transition-state theory on rev-vdW-DF2//r²SCAN+rVV10 run on amorphous Al2O3 with 7.2 OH/nm², reaction O-H* + SiH3Cl → O-SiH2Cl* + H2, 1.11 nm² cell, gas at 10 Pa (remark: this method missed its lab check on sticking probabilities; a higher saddle may lie on the way; includes a surface proton's move; one patch of a glass that a learned potential made; other bonds change too; the slab has a lower form; with estimated vibrations) finished: lg(r_net / s⁻¹) per site, competing pathways excluded, T = 150 °C = -1.9, lg(r_net / s⁻¹) per site, competing pathways excluded, T = 250 °C = -1.6, lg(r_net / s⁻¹) per site, competing pathways excluded, T = 350 °C = -1.3, lg(r_net / s⁻¹) per site, competing pathways excluded, T = 450 °C = -1.2
transition-state theory on r²SCAN+rVV10 run on amorphous HfO2 with 6.7 OH per nm², reaction Ru(tmm)(CO)3 → Ru(tmm)(CO)2* + CO (Ru(tmm)(CO)3 = tricarbonyl(trimethylenemethane)ruthenium) at a full inhibitor layer of butylphosphonic acid (bound by BuPO3H2 + OH* → PC4H10O3* + H2O; 3.3 per nm²), less one molecule per cell,, 1.19 nm² cell, gas at 10 Pa (remark: not checked against measurements; an unconfirmed saddle; one patch of a glass that a learned potential made; with estimated vibrations) finished: lg(r_net / s⁻¹) per site, competing pathways excluded, T = 150 °C = -17.4, lg(r_net / s⁻¹) per site, competing pathways excluded, T = 250 °C = -14.1, lg(r_net / s⁻¹) per site, competing pathways excluded, T = 350 °C = -11.9
transition-state theory on r²SCAN+rVV10 run on methylated a-SiO2 (SiOCH model) with 2.8 Si-CH3 and 1.4 OH per nm², reaction Ru(tmm)(CO)3 → Ru(tmm)(CO)2* + CO (Ru(tmm)(CO)3 = tricarbonyl(trimethylenemethane)ruthenium) at a full inhibitor layer of octylphosphonic acid (bound by OctPO3H2 + OH* → PC8H18O3* + H2O; 0.7 per nm²), 1.45 nm² cell, gas at 10 Pa (remark: not checked against measurements; a spectator ligand has slipped on or left its metal; from a constrained structure, not a true saddle; one patch of a glass that a learned potential made; the constraint may raise the top; the slab may have a lower form; the true top may be higher; with estimated vibrations) finished: lg(r_net / s⁻¹) per site, competing pathways excluded, T = 150 °C = -22.6, lg(r_net / s⁻¹) per site, competing pathways excluded, T = 250 °C = -18.4, lg(r_net / s⁻¹) per site, competing pathways excluded, T = 350 °C = -15.5
transition-state theory on optB88-vdW//r²SCAN+rVV10 run on β-Si3N4(0001) with mixed OH/NH termination (6.0 and 6.0 groups per nm², respectively), reaction O-H* + Ru(chd)(CO)3 → O-Ru(CO)3(chd·H)* (Ru(chd)(CO)3 = tricarbonyl(1,3-cyclohexadiene)ruthenium), 1.50 nm² cell, gas at 10 Pa (remark: r2SCAN+rVV10 missed its lab check on sticking probabilities; a lower path may exist; the product can fall back, so it assumes a further step that takes 1 s; the slab has a lower form; with estimated vibrations) finished: lg(r_net / s⁻¹) per site, competing pathways excluded, T = 150 °C = -11.4, lg(r_net / s⁻¹) per site, competing pathways excluded, T = 250 °C = -11.9, lg(r_net / s⁻¹) per site, competing pathways excluded, T = 350 °C = -12.2, lg(r_net / s⁻¹) per site, competing pathways excluded, T = 450 °C = -12.4
transition-state theory on rev-vdW-DF2//r²SCAN+rVV10 run on bare W(110), reaction HfCl4 → HfCl4* (between the inhibitors) at a full inhibitor layer of butyl(dimethylamino)dimethylsilane (bound by SiMe2(nBu)(NMe2) → SiC8H20N* + ½ H2; 2.0 per nm²), less one molecule per cell,, 1.48 nm² cell, gas at 10 Pa (remark: not checked against measurements; from a constrained structure, not a true saddle; the top may be a constrained point on the way into the layer; with estimated vibrations) finished: lg(r_net / s⁻¹) per site, competing pathways excluded, T = 150 °C = 2.4, lg(r_net / s⁻¹) per site, competing pathways excluded, T = 250 °C = 1.8, lg(r_net / s⁻¹) per site, competing pathways excluded, T = 350 °C = 1.4
transition-state theory on rev-vdW-DF2//r²SCAN+rVV10 run on bare ruthenium(0001), reaction Et2S → C2H5S* + C2H5* (Et2S = diethyl sulfide), 1.01 nm² cell, gas at 10 Pa (remark: this method missed its lab check on sticking probabilities; a lower path may exist; with estimated vibrations) finished: lg(r_net / s⁻¹) per site, competing pathways excluded, T = 150 °C = 3.6, lg(r_net / s⁻¹) per site, competing pathways excluded, T = 250 °C = 4.3, lg(r_net / s⁻¹) per site, competing pathways excluded, T = 350 °C = 4.2, lg(r_net / s⁻¹) per site, competing pathways excluded, T = 450 °C = 3.8
transition-state theory on optB88-vdW//r²SCAN+rVV10 run on clean TiN(100), reaction MoF6 → MoF5* + F* at a full inhibitor layer of bis(dimethylamino)dimethylsilane (bound by SiMe2(NMe2)2 → SiC4H12N* + C2H6N*; 1.1 per nm²), 1.78 nm² cell, gas at 10 Pa (remark: not checked against measurements; from a constrained structure, not a true saddle; its electronic state is in doubt; with estimated vibrations) finished: lg(r_net / s⁻¹) per site, competing pathways excluded, T = 250 °C = 4.2, lg(r_net / s⁻¹) per site, competing pathways excluded, T = 400 °C = 4.1, lg(r_net / s⁻¹) per site, competing pathways excluded, T = 550 °C = 4.1